Calculated properties

transition-state theory on r2SCAN+rVV10 run on bare TiN(100), reaction ZrCp(NMe2)3 → Zr(C5H5)(NMe2)2* + NMe2* (ZrCp(NMe2)3 = (cyclopentadienyl)tris(dimethylamido)zirconium) at a full inhibitor layer of butanethiol (bound by BuSH → C4H9S* + ½ H2; 5.6 per nm²), less one molecule per cell,, 1.78 nm² cell, gas at 10 Pa (remark: not checked against measurements; from a constrained structure, not a true saddle; its electronic state is in doubt; the final products' energy is unknown; the inhibitors move aside, over an unknown barrier; the reference layer relaxed to a lower form; with estimated vibrations) finished: log₁₀ of the net reaction rate per surface site (s⁻¹) at 150 °C, side reactions ignored = -64.8, log₁₀ of the net reaction rate per surface site (s⁻¹) at 250 °C, side reactions ignored = -53.8, log₁₀ of the net reaction rate per surface site (s⁻¹) at 350 °C, side reactions ignored = -46.3
transition-state theory on rev-vdW-DF2//r2SCAN+rVV10 run on bare W(110) surface, reaction [C6H5N]H* + HfCl4 → [C6H5N]HfCl3* + HCl at a full inhibitor layer of aniline (bound by aniline → C6H6N* + ½ H2; 2.7 per nm²), less one molecule per cell,, 1.48 nm² cell, gas at 10 Pa (remark: not checked against measurements; from a constrained structure, not a true saddle; with estimated vibrations) finished: log₁₀ of the net reaction rate per surface site (s⁻¹) at 150 °C, side reactions ignored = -0.5, log₁₀ of the net reaction rate per surface site (s⁻¹) at 250 °C, side reactions ignored = 2.3, log₁₀ of the net reaction rate per surface site (s⁻¹) at 350 °C, side reactions ignored = 3.8
transition-state theory on r2SCAN+rVV10 run on amorphous HfO2 with 6.7 OH/nm², reaction Hf(NMe2)4 → HfC8H24N4(H)* (in which the surface's O-H bond parts, with what it took from the surface in brackets; Hf(NMe2)4 = tetrakis(dimethylamido)hafnium) at a full inhibitor layer of CF3C2H4SH (bound by CF3C2H4SH + OH* → C3H4SF3* + H2O; 3.3 per nm²), 1.19 nm² cell, gas at 10 Pa (remark: not checked against measurements; from a constrained structure, not a true saddle; one patch of a glass that a learned potential made; the product can fall back, so it assumes a further step that takes 1 s; with estimated vibrations) finished: log₁₀ of the net reaction rate per surface site (s⁻¹) at 150 °C, side reactions ignored = -4.9, log₁₀ of the net reaction rate per surface site (s⁻¹) at 250 °C, side reactions ignored = -7.9, log₁₀ of the net reaction rate per surface site (s⁻¹) at 350 °C, side reactions ignored = -10.0
transition-state theory on ωB97M-V//r2SCAN+rVV10 run on amorphous SiO2 with 4.1 OH/nm², reaction O-[C3H9Si]* + Si(NCO)4 → O-Si(NCO)3* + [C3H9Si]NCO at a full inhibitor layer of (dimethylamino)trimethylsilane (bound by SiMe3(NMe2) + H* → SiC3H9* + C2H7N; 2.8 per nm²), less one molecule per cell,, 1.45 nm² cell, gas at 10 Pa (remark: not checked against measurements; one patch of a glass that a learned potential made; the slab has a lower form; with estimated vibrations) finished: log₁₀ of the net reaction rate per surface site (s⁻¹) at 150 °C, side reactions ignored = -19.5, log₁₀ of the net reaction rate per surface site (s⁻¹) at 250 °C, side reactions ignored = -16.3, log₁₀ of the net reaction rate per surface site (s⁻¹) at 350 °C, side reactions ignored = -14.1